Computed values

RPBE run on Si dangling bond backed by three Si atoms near the interface of SiO2 on Si0.75Ge0.25(001) under strain to Si, 0.8 Å into the Si0.75Ge0.25 from interface 2, total charge 0, reaction: Si• + NH3 → Si-NH2 + H (remark: one path at one site in one model; the bonds that change differ from those named; the released atom ends up bonded, not free; not checked against measurements) finished: energy of the transition state with respect to the neutral dangling bond plus free NH3 = 1.80 eV
r2SCAN+rVV10 run on near-interface Si dangling bond with three O neighbours in SiO2 on the polar 4H-SiC surfaces, 4.6 Å into the amorphous SiO2 from interface 1, the Si face, (0001), of 4H-SiC against SiO2, total charge 0, reaction: Si• + NH3 → Si-NH2 + H (remark: one path at one site in one model; the bonds that change differ from those named; not checked against measurements) finished: energy of the transition state with respect to the neutral dangling bond plus free NH3 = 0.04 eV, EFS − E(DB⁰) − E(NH3, gas) = -0.37 eV